Computed values

[DFT-r2SCAN] tetragonal Re₃MoRu₄Sr₅Rb₃O₃₂ (P4̄, tetragonal): largest atomic moment = 0.81 μB, magnetisation = 0.00 T, lead of parallel spins over the best other order = -4 meV per magnetic atom
[DFT-r2SCAN] HfNbO4 (P21/c) (remark: the magnetic order is undecided): largest atomic moment = 0.46 μB, magnetisation = 0.00 T, size of the spin polarisation at Fermi level = 0.00 %, lead of parallel spins over the best other order = -7 meV per magnetic atom
[r2SCAN+U] trigonal MnSrSeO₆ (P312, trigonal): largest atomic moment = 2.58 μB, magnetisation = 0.00 T, lead of parallel spins over the best other order = -1 meV per magnetic atom
[DFT-r2SCAN] cubic Tl₄La₃Na (Im3̄m, cubic): largest atomic moment = 0.13 μB, magnetisation = 0.04 T, size of the spin polarisation at Fermi level = 26 %, lead of parallel spins over the best other order = 6 meV per magnetic atom
[r2SCAN+U] orthorhombic Mn₂Co₃O₈ (Imm2, orthorhombic): largest atomic moment = 2.63 μB, magnetisation = 0.26 T, lead of parallel spins over the best other order = -24 meV per magnetic atom
[DFT-r2SCAN] rhombohedral Al₂Ni₃Mn₃ (R3m, rhombohedral) (remark: the magnetic order is undecided): largest atomic moment = 3.68 μB, magnetisation = 0.65 T, size of the spin polarisation at Fermi level = 28 %, lead of parallel spins over the best other order = -53 meV per magnetic atom
[DFT-r2SCAN] hexagonal Be₂Pt₃Th (P6/mmm, hexagonal): largest atomic moment = 0.10 μB, magnetisation = 0.03 T, size of the spin polarisation at Fermi level = 19 %
[DFT-r2SCAN] cubic Pt₆CoCr (Fm3̄m, cubic) (remark: the magnetic order is undecided): largest atomic moment = 3.14 μB, magnetisation = 0.62 T, size of the spin polarisation at Fermi level = 14 %, lead of parallel spins over the best other order = 1 meV per magnetic atom
[DFT-r2SCAN] tetragonal U₂KS₂F₄ (I4/mmm, tetragonal) (remark: the magnetic order is undecided): largest atomic moment = 2.13 μB, magnetisation = 0.37 T, size of the spin polarisation at Fermi level = 100 %, lead of parallel spins over the best other order = 0.0 meV per magnetic atom
[DFT-r2SCAN] Co4Pt4Cu (C2/m): largest atomic moment = 2.14 μB, magnetisation = 0.90 T, size of the spin polarisation at Fermi level = 55 %, lead of parallel spins over the best other order = 22 meV per magnetic atom
[DFT-r2SCAN] cubic Fe₄LaSb₁₂ (Im3̄, cubic): largest atomic moment = 1.13 μB, magnetisation = 0.00 T, size of the spin polarisation at Fermi level = 0.00 %, lead of parallel spins over the best other order = -16 meV per magnetic atom
[DFT-r2SCAN] triclinic Nb₂₀TaSc₂S₄₀ (P1̄, triclinic) (remark: the magnetic order is undecided): largest atomic moment = 0.13 μB, magnetisation = 0.01 T, size of the spin polarisation at Fermi level = 1 %
[DFT-r2SCAN] rhombohedral CuCo₄Ti₃ (R3̄m, rhombohedral): largest atomic moment = 1.19 μB, magnetisation = 0.00 T, size of the spin polarisation at Fermi level = 0.00 %, lead of parallel spins over the best other order = -27 meV per magnetic atom
[DFT-r2SCAN] tetragonal Al₃Fe₂Re₅Sb₂ (I4mm, tetragonal) (remark: the magnetic order is undecided): largest atomic moment = 2.02 μB, magnetisation = 0.00 T, size of the spin polarisation at Fermi level = 0.00 %, lead of parallel spins over the best other order = -71 meV per magnetic atom
[r2SCAN+U+rVV10] monoclinic Ti₃Co₉Si₁₆B₂O₅₀ (Cm, monoclinic) (remark: the magnetic order is undecided): largest atomic moment = 2.60 μB, magnetisation = 0.30 T
[DFT-r2SCAN] orthorhombic AlMn₃B₄ (Pmmm, orthorhombic): largest atomic moment = 2.58 μB, magnetisation = 0.00 T, size of the spin polarisation at Fermi level = 0.00 %, lead of parallel spins over the best other order = -166.7 meV per magnetic atom